Computed values

Q: What does PBEsol give for ordered Rb0.5K0.5PbAs (space group P3m1)?
A: The mh* (harmonic average over directions) is 0.384 m0, the modulus of rigidity (Hill average) is 13.18 GPa, the E_VRH is 33.17 GPa, the second-order elastic constant C11 is 45.56 GPa and the second-order elastic constant C12 is 16.25 GPa.

Q: What does r2SCAN give for MgCd2Hg2S5 (space group R3m) (at 8 GPa)?
A: The mh* (harmonic average over directions) is 0.322 m0.

Task: estimate the PBEsol+D3 result for C20H10N2 (space group P-1) (at 4.5 GPa).
Answer: mh* (harmonic average over directions) 2.115 m0

Task: estimate the LDA result for C8H8OS2 (space group P-1) (+0.5% biaxial strain in the (001) plane).
Answer: mh* (harmonic average over directions) 4.050 m0